| Crystal | Space group | System | Method | Remark | e²qQ/h (⁹¹Zr) [MHz] |
|---|---|---|---|---|---|
| monoclinic ZrO2 | P21/c | Ru on Zr's site, charge -1, spin 1/2, about C1 symmetry, nucleus: Zr with 7 O at 2.05 to 2.27 Å, 3.17 Å from the atom with the most spin | DD-PBE0 on HSE06 geometries | not checked against measurements | -20.9 |